r2SCAN+rVV10 run on H/Si(110) (H-capped everywhere but the reacting site), band of the rock of NH2 bonded to Si (one mode per cell) at the reacting site after the step NH3(g) → NH2* + H* (at two bonded surface atoms (bare Si and bare Si)), 1.3 nm² cell (remark: not checked against measurements; this method's intensities are noisy on Si and Ge, and weak ones by twofold or more; the product may have lower forms) finished: IR intensity per cell with the field normal to the surface = 0.0 km/mol